{"formula": "Zn3NiRh2", "sg": "P-3m1", "xc": "MACE-MPA-0 (machine-learned potential)", "elastic constant C44 [GPa]": 46.81, "isotropic Poisson ratio (VRH)": 0.339, "longitudinal sound velocity v_l (polycrystalline) [km s⁻¹]": 4.943, "transverse sound velocity v_t of the polycrystalline aggregate [km s⁻¹]": 2.440, "Debye temperature from elastic wave velocities [K]": 343.9}
{"formula": "In5Ni2Zr", "sg": "I4/mmm", "xc": "SevenNet-l3i5 (machine-learned potential)", "elastic constant C44 [GPa]": 16.04, "isotropic Poisson ratio (VRH)": 0.416, "longitudinal sound velocity v_l (polycrystalline) [km s⁻¹]": 3.700, "transverse sound velocity v_t of the polycrystalline aggregate [km s⁻¹]": 1.403, "Debye temperature from elastic wave velocities [K]": 176.8}